Calculated properties

We ran r²SCAN on Ni2ScSbO6 (R3, #146) and found that its D_calc is 5.84 g/cm³, its energy relative to the most stable decomposition products is -3 meV per atom and its crystal binding energy relative to isolated atoms is 5.30 eV/atom.

When Ag2SiO3 (P212121, #19) is calculated with r²SCAN, the D_calc is 6.01 g/cm³, the energy relative to the most stable decomposition products is 13 meV per atom and the crystal binding energy relative to isolated atoms is 4.71 eV/atom. In the lab, Ag2SiO3 (P212121) shows a density of 6070 kg/m³ (orthorhombic).

We ran r²SCAN on tetragonal NaNbO3 (P4/mbm, #127) and found that its D_calc is 4.58 g/cm³, its energy relative to the most stable decomposition products is 15 meV per atom and its crystal binding energy relative to isolated atoms is 5.93 eV/atom. Experiment gives NaNbO3 (orthorhombic, Pbcm) a density of 4.55 g/cm³.

We ran r²SCAN on Sc5In2Si (I4/mcm, #140) and found that its D_calc is 4.60 g/cm³, its energy relative to the most stable decomposition products is 29 meV per atom, its crystal binding energy relative to isolated atoms is 4.27 eV/atom and its density of states at the Fermi level is 0.86 per eV per atom.

When Ta4GaAlC2 (P-6m2, #187) is calculated with r²SCAN, the D_calc is 12.34 g/cm³, the energy relative to the most stable decomposition products is 4 meV per atom, the crystal binding energy relative to isolated atoms is 7.27 eV/atom and the density of states at the Fermi level is 0.34 per eV per atom.

When Ba2S3 (I41md, #109) is calculated with r²SCAN, the D_calc is 4.22 g/cm³, the energy relative to the most stable decomposition products is 49 meV per atom and the crystal binding energy relative to isolated atoms is 4.51 eV/atom. Experimentally, it has a density of 4.13 g/cm³ (single crystal, X-ray density, X-ray diffraction).

When TiW7 (P4/mmm, #123) is calculated with r²SCAN, the D_calc is 17.50 g/cm³, the energy relative to the most stable decomposition products is 0 meV per atom, the crystal binding energy relative to isolated atoms is 7.62 eV/atom and the density of states at the Fermi level is 0.35 per eV per atom.

We ran r²SCAN on Nb3B4 (Immm, #71) and found that its D_calc is 7.30 g/cm³, its energy relative to the most stable decomposition products is -6 meV per atom, its crystal binding energy relative to isolated atoms is 7.11 eV/atom and its density of states at the Fermi level is 0.28 per eV per atom. When it is measured, the density is 7.3 g/cm³.

When Hf2Te (P63/mmc, #194) is calculated with r²SCAN, the D_calc is 11.41 g/cm³, the energy relative to the most stable decomposition products is 85 meV per atom, the crystal binding energy relative to isolated atoms is 5.49 eV/atom and the density of states at the Fermi level is 0.35 per eV per atom.

We ran r²SCAN on Ca3AlSi3 (C2/m, #12) and found that its D_calc is 2.43 g/cm³, its energy relative to the most stable decomposition products is 31 meV per atom, its crystal binding energy relative to isolated atoms is 3.92 eV/atom and its density of states at the Fermi level is 0.26 per eV per atom.

When BaB2S4 (Cc, #9) is calculated with r2SCAN+rVV10, the D_calc is 3.25 g/cm³, the energy relative to the most stable decomposition products is -21 meV per atom and the crystal binding energy relative to isolated atoms is 5.04 eV/atom.

We ran r²SCAN on AgCuInGaTe4 (I-4, #82) and found that its D_calc is 5.90 g/cm³, its energy relative to the most stable decomposition products is 6 meV per atom and its crystal binding energy relative to isolated atoms is 2.99 eV/atom.

We ran r²SCAN on Ra2CaO3 (P-3m1) and found that its D_calc is 7.48 g/cm³, its energy relative to the most stable decomposition products is 132 meV per atom and its crystal binding energy relative to isolated atoms is 4.88 eV/atom.

We ran r²SCAN on Ti3Sn (Cmcm, #63) and found that its D_calc is 6.03 g/cm³, its energy relative to the most stable decomposition products is 5 meV per atom, its crystal binding energy relative to isolated atoms is 4.67 eV/atom and its density of states at the Fermi level is 0.71 per eV per atom. Measurements on Ti3Sn (P63/mmc) find a density of 6 g/cm³.

We ran r2SCAN+rVV10 on MgS (F-43m) and found that its D_calc is 2.08 g/cm³, its energy relative to the most stable decomposition products is 58 meV per atom and its crystal binding energy relative to isolated atoms is 4.09 eV/atom. Experiment gives MgS (Fm-3m) a cohesive energy of 739 kJ/mol, or 3.83 eV per atom (heats of formation). Experiment gives MgS (cubic, Fm-3m) a density of 2.68 g/cm³ (theoretical density).

When SrLaN4 (P4/mmm, #123) is calculated with r²SCAN, the D_calc is 5.29 g/cm³, the energy relative to the most stable decomposition products is 57 meV per atom, the crystal binding energy relative to isolated atoms is 4.94 eV/atom and the density of states at the Fermi level is 0.42 per eV per atom.